- Fe3Te4 (space group R-3), S substituting for Te (3-fold site), 1 in 16: GAM density of states within about 0.4 eV of the Fermi energy 0.832 states/eV per atom, spin polarisation of the electronic states near the Fermi level -22.22 %, net μ_spin per cell 29.44 μB, largest atomic spin magnetic moment 2.641 μB
- ThPo₂Br₂ (space group C2/m), selenium at the bromine position, 1 out of 12: PET-MAD-S 1.6 (machine-learned potential) substitution energy 1.18 eV